clean GaN(10-10) (ε∥ = −1.5%), reaction NH3(g) → NH2* + H* (dissociative adsorption; NH2 goes to the Ga atom and H to the N atom) at two bonded surface atoms (bare Ga and bare N), 1.28 nm² surface cell | transition-state theory on HSE06-D3(BJ)//r²SCAN+rVV10 (remark: r2SCAN+rVV10 missed its lab check on barriers) | log k (base 10, s⁻¹) referenced to the adsorbed state, T = 700 °C: 9.2 | log k (base 10, s⁻¹) referenced to the adsorbed state, T = 900 °C: 10.0 | log k (base 10, s⁻¹) referenced to the adsorbed state, T = 1100 °C: 10.5
P at the coincidence-site interface joining Rh(111) to TiN(001), most compressed Rh site substituted (one solute per 1.00 nm²), 16:11 commensurate cells, misorientation 4.3°, TiN strains 2.4% and -0.8% | r2SCAN (remark: not checked against measurements; an idealized interface, with no sites tried inside the TiN) | E_seg relative to a substitutional site in bulk Rh (negative if bound): -0.26 eV
a-InGaZnO (In:Ga:Zn = 1:1:2), O atom (bonded to 2 In, 1 Ga and 1 Zn; 2.81 Å from the defect) at an O vacancy holding one H (charge -1; as H on metal; the missing O was bonded to 1 In, 1 Ga and 1 Zn; nearest metals Ga at 1.7 Å, In at 2.2 Å, Zn at 2.4 Å, Zn at 3.1 Å and Zn at 3.2 Å) | LAK on r²SCAN geometries (remark: such values missed their lab check; a learned potential made the glass; it may ionize in a larger cell; metals trap two of the electrons, and in HSE06 such forms are almost never as stable as charge +1) | ¹⁷O quadrupolar coupling constant C_Q: -1.69 MHz
baddeleyite (ZrO2), oxygen-niobium pair (O_i–Nb_Zr), charge -1, atom: Zr with 8 O at 2.07 to 2.39 Å, 2.2 Å from the defect | r2SCAN | Zr Bader charge q (ground state): 2.66 e | Bader charge difference Δq of Zr (defective minus pristine crystal): 0.00 e
an As vacancy near the interface of HfO2 on GaAs(110), 5.0 Å into the GaAs from interface 1, the upper (110) face of GaAs against HfO2, at a site bonded to 4 Ga | r2SCAN (remark: one site in one model; the defect moves or rebonds away from this site; the same calculation in HSE06 missed its lab check) | energy of the -1/-3 transition level relative to the valence-band edge of GaAs: 0.65 eV
α-cristobalite SiO2(101) with 4.9 single silanols per nm², band of the rock of CH3 bonded to Al (mixed with the motion of the slab's own bonds; 2 modes per cell) at the reacting site after the step O-SiMe3* + AlMe2(OiPr) → O-AlMe(OiPr)* + SiMe4 (earlier: SiMe3(NMe2) binds at O-H and loses NMe2 as HNMe2), 1.6 nm² cell | r²SCAN+rVV10 (remark: not checked against measurements; the product may have lower forms; less sure, as it couples to atoms that were held) | infrared band strength per cell for out-of-plane polarisation: 24 km/mol
decomposition of CH3NH2* into CH3NH* and H* over the Mo/Si-terminated (110) facet of MoSi2 in its tetragonal phase | optB88-vdW//rev-vdW-DF2 (remark: the same calculation in rev-vdW-DF2 missed its lab check) | activation barrier relative to the adsorbed reactant: 1.47 eV | saddle-point energy with respect to the gaseous reactant: 0.09 eV
polar orthorhombic (Pca21) HfO2 with Y on 6.25% of the cation sites and W on 3.12% of the cation sites, cell and ions relaxed to zero stress, single Hf29Y2WO64 SQS cell, single-domain state, 1 along the long axis, 3 along P measured from the fluorite phase | r²SCAN+rVV10 (remark: not checked against measurements) | e33: -1.45 C m⁻² | e31: -1.73 C m⁻² | e32: -1.50 C m⁻² | e15: -0.23 C m⁻² | e24: 0.65 C m⁻²
reaction Ni(EtCp)2* → Ni(cyclo[C(CHCH3)CHCHCHCH])(EtCp)* + H* on Ni/Si-terminated NiSi(010) (axes b < a < c) | RPBE//rev-vdW-DF2 (remark: this method puts whole depositions too far uphill; an adsorbate's ring lies on the surface, and has nearly left its metal; may include a sideways shift of the top layer, which this method favours) | reaction energy E_rxn, non-interacting separate adsorbates: -0.14 eV
amorphous SiBCN containing 8 atomic percent hydrogen (modeled as Si28B24N54C8H10), reaction B-N + CH3OH → B-OCH3 + H-N of one molecule with one B-N bond, at one 1.51 Å bond picked as typical, with the attacked B bonded to 2 N and 1 C, and the leaving N to 1 B and 2 Si at angles of 124° and 140° to the bond, before the molecule comes | r²SCAN+rVV10 (remark: the glass is a bond-switching model) | partial charge of the attacked boron from Bader analysis: 2.16 e | Bader charge q(N) of the leaving atom: -2.26 e
CuAu-I ordered In0.5Ga0.5As [#115], substitutional palladium impurity at the gallium site, In and Ga in alternate (001) planes (the real alloy is mostly random), charge -1, atom: Ga with 4 As at 2.42 to 2.49 Å, 4.3 Å from the defect | PBEsol ΔSCF on r²SCAN geometries (remark: such values missed their lab check, which had only other elements; one k-point can split like atoms by about 0.3 eV) | change in gallium 2p binding energy from its perfect-crystal value: -0.38 eV
ZrC [Fm-3m], Bi migration by the vacancy mechanism, on C's site, paired with a vacancy of C | r2SCAN | net Bader charge of the Bi atom in the transition state: -0.54 e | m_Bi at the TS: 0 Bohr magnetons | relaxation volume at the saddle point: 32.7 Å3 | nearest bismuth-carbon distance at the transition state: 2.22 angstrom | nearest bismuth-zirconium distance at the transition state: 2.64 angstrom
cubic ordered Mg0.25Zn0.75Se [#215], carbon interstitial defect, atomically ordered alloy | DD-RSH-CAM (remark: a lower state may be missing; this method missed its lab check) | ε(2+/1+) − Ev: 0.78 eV | Ec − ε(2+/1+): 2.60 eV | ε(1+/0) − Ev: 1.65 eV | Ec − ε(1+/0): 1.72 eV | ε(0/1-) − Ev: 2.52 eV | Ec − ε(0/1-): 0.85 eV
(111) face of bare iridium, ordered monolayer of the phosphonic acid C18H39O3P (R-PO(OH)2 → RPO3* + H2, R = octadecyl), 4.49 molecules/nm², 2 per cell | BEEF-vdW on rev-vdW-DF2 geometries (remark: not checked against measurements; a thicker slab probably binds a little more strongly) | per-molecule reaction energy ΔEr (from the uncoated surface and gaseous reactant, ΔEr < 0 favorable): -1.39 eV
pre-reactive complex for the protonolysis reaction Hf(CH3O)3(NH2) + NH3 → Hf(CH3O)2(NH2)2 + CH3OH in the gas phase, S = 0 | ωB97X-D3(BJ) | relative entropy at 298 K and 1 bar (vs. separated reactants): -147.0 J/(mol K) | sum of Hirshfeld charges on the atoms of the first reactant: -0.26 e
2H-WSe2 (P63/mmc) with F on 1% of the Se sites (3.2×10²⁰ cm⁻³), bulk layered crystal, periodic array of neutral dopants, at the undoped r2SCAN+rVV10 lattice, site symmetry m, no spin-orbit coupling | LAK on r²SCAN+rVV10 geometries (remark: not checked against measurements; another form is close in energy, and other methods may prefer it) | ΔEV on doping (host-core aligned): -0.003 eV | band-unfolding weight of the VBM state: 99 % | projection of the VBM state onto F: 0.1 % | minority-spin VBM minus majority-spin VBM: 0.010 eV | change in CBM energy due to doping, with the host atom cores as reference: 0.001 eV | Bloch spectral weight of the CB edge: 94 %
reaction Rh(C2H4)2(Cp)* → Rh(C2H4)(Cp)* + C2H4* on Rh(111) precovered with 5.1 O per nm², surface cell area 1.57 nm² | r²SCAN+rVV10//rev-vdW-DF2 (remark: the same calculation in rev-vdW-DF2 missed its lab check on clean surfaces' barriers; any barrier to entering the layer is left out; only an estimate, as no saddle converged; the slab's lower magnetic state isn't used) | saddle-point energy with respect to the gaseous reactant: -0.17 eV
Pb/β-Mo2N(001) (single adatom, clean surface) | transition-state theory on rev-vdW-DF2 (remark: the same calculation in r2SCAN+rVV10 missed its lab check on barriers) | adatom hop rate per path along the easy diffusion direction at 25 °C: 0.052 s⁻¹ | adatom hop rate per path along the easy diffusion direction at 100 °C: 29 s⁻¹ | adatom hop rate per path along the easy diffusion direction at 250 °C: 38000 s⁻¹ | adatom hop rate per path along the easy diffusion direction at 400 °C: 2e+06 s⁻¹
Zr-doped PbTiO3 perovskite (1 Zr replacing Ti per 8 f.u.), zero applied stress | PBEsol (remark: not checked against measurements; functionals give different forms of the perovskite cell) | relative energy ΔE referenced to 0.875 perovskite PbTiO3 and 0.125 perovskite PbZrO3: 23.5 meV per formula unit
wet-etch step in which HF and H3O⁺ in water jointly break the Y-O bond of the Y2O3 cluster model Y(OH)2(H2O)-OY(OH)2(H2O), reactants plus 3 explicit H2O, preformed etchant complex conc. 1 M, incoming group attaches to the metal first | ωB97M-V/C-PCM//B3LYP-D4 (remark: this method missed its lab check; includes the metal's uptake of water; the metal may hold too few waters; forms with a further bridge, which can be much lower, were left out) | reactant-complex free energy at 25 °C, referenced to the free reactants: -250.3 kJ/mol | first transition-state free energy referenced to the reactants at infinite separation (yttrium–fluorine bond formation, 25 °C): -239.1 kJ/mol | free energy at 25 °C of the intermediate with the bond unbroken and a new non-aqua ligand on the metal centre, relative to the isolated reactants: -289.6 kJ/mol | G_rel(TS2) at 25 °C (Y–O bond rupture, isolated reactants = 0): -234.3 kJ/mol | Gibbs energy ΔG of the post-reactive complex relative to the reactants at infinite separation (25 °C): -256.6 kJ/mol
In-Ga-O in the amorphous phase (In:Ga at. ratio 1:1), O atom (bonded to 3 Ga; 3.09 Å from the defect) at an O vacancy holding one H (charge +1; as H on metal; the missing O was bonded to 3 Ga; nearest metals Ga at 1.7 Å, Ga at 2.0 Å, Ga at 2.3 Å, Ga at 3.3 Å and In at 3.5 Å) | HSE06 on r²SCAN geometries (remark: such values missed their lab check; a learned potential made the glass) | ¹⁷O quadrupolar coupling constant C_Q: 5.23 MHz
unsupported (101) nanosheet comprising 8 cationic layers of orthorhombic Pca21-HfO2, P along c, 2 F⁻ adsorbed on the P+ surface and 2 F substituting for O on the P− surface per 36 Å² | r²SCAN on r²SCAN+rVV10 geometries (remark: not checked against measurements; it may have no barrier to the lower form; only metastable) | vacuum level offset ΔE_vac (positive polar face minus negative polar face): 0.53 eV
clean Ge(100)-p(2×2) buckled-dimer surface after addition of 3.1 F atoms per nm², recoil ejection of GeF from the surface, whole GeF group kicked along the outward surface normal, 3 Ge–Ge bonds to the surface, group's Ge atom 1.67 Å below the topmost atom, 1.28 nm² cell, 0 K | r²SCAN+rVV10 on r²SCAN geometries (remark: the same calculation in r2SCAN missed its lab check on differences between elements' cohesive energies) | energy to remove a neutral GeF fragment to infinity without any relaxation: 4.72 eV
individual cobalt adatom on a two-monolayer pseudomorphic rhenium film on Ru(0001) | PBEsol (remark: not checked against measurements; the added element's arrangement is assumed) | Ea for hopping along the fast-diffusion direction: 0.355 eV
wurtzite AlN [P63mc], interstitial Ni, charge +1, 1 unpaired electron, no free-carrier scattering, 1e20 defects/cm³, averaged over directions | HSE06 (partly with r²SCAN force constants) + T-matrix and Boltzmann transport (remark: the same calculation in r2SCAN missed its lab check on dopants that give free carriers; the defect's scattering is probably a little low; leaves out scattering by the defect's spin or reorientation) | decrease in the lattice contribution to the thermal conductivity at room temperature: 66 % | extra thermal resistivity at room temperature: 5.7 m K/kW
polar orthorhombic (Pca21) HfO2 with Sc on 3.12% of the cation sites and V on 3.12% of the cation sites, stress-free, one quasi-random Hf30ScVO64 cell, uniform polarization reversal with the polar and spacer layers swapping roles | LDA (remark: not checked against measurements; another path to the same state is lower) | polarization switching barrier: 112.0 meV per formula unit
the first transition state in the aqueous cleavage of the Si-H bond of SiH2(CH3)-H (a cluster model of hydrogen-rich SiC or SiCO) by F⁻, 3 further explicit waters, etchant at 1 mol/L, associative path; at this point: Si-F forms | ωB97M-V/SMD//B3LYP-D4 | Si-H WBO (bond to leaving group): 0.90 | intrinsic atomic orbital (IAO) charge on the Si center: 0.86 e | IAO atomic charge on the departing H atom: -0.20 e | WBI of the forming Si–F bond: 0.17
NH-terminated TiN(111) (1 ML of NH on the sites of the next N layer), C atom (in C2H6In; bonded to 3 H and In; one of 2 alike) of the adsorbed product of the step N-H* + InMe3 → N-InMe2* + CH4, at a coverage of 1.08/nm² | r²SCAN ΔSCF on r²SCAN+rVV10 geometries (remark: not checked against measurements; an idealized termination; the product may have lower forms; the hole is probably overscreened in this small cell) | C 1s CLS (ref.: C bonded to 3 H and In in InMe3 gas, WF of adsorbate-free surface added): -2.30 eV | final-state (screening) part of the C 1s shift (relative to C bonded to 3 H and In in gaseous InMe3, after adding the adsorbate-free surface's work function): -1.58 eV
one Pb atom on suspended single-layer 1H-MoTe2 with one O substituting for Te on the upper side | HSE06+rVV10 on r²SCAN+rVV10 geometries (remark: not checked against measurements; the saddle is unconfirmed; assumes that the spin changes freely) | Ea for penetration of the sheet from above, from the landing site: 3.16 eV | energy barrier for penetration through the sheet from below, measured from the landing site: 2.58 eV
Ni3Si [Pm-3m], Ca migration by the vacancy mechanism, on Ni's site, paired with a vacancy of Ni | r2SCAN (remark: not checked against measurements; activation energies built on it missed their lab check) | 3D migration barrier: 2.19 eV | highest saddle-point energy for solute jumps, relative to the most stable solute–vacancy pair: 2.19 eV
cubic ordered Mg0.75Cd0.25Te [#215], substitutional ruthenium impurity at the magnesium site, atomically ordered alloy | DD-RSH-CAM (remark: a charge may not be stable) | highest thermodynamically stable charge state: 2 e
AlCl3 on Al/Sc-terminated Al3Sc(111) with 8.6 preadsorbed Cl atoms/nm², surface cell area 1.16 nm² | RPBE//rev-vdW-DF2 (remark: the same calculation in rev-vdW-DF2 missed its lab check on clean surfaces; an adsorbed state may be short-lived) | adsorption energy E_ads (negative = bound): 0.19 eV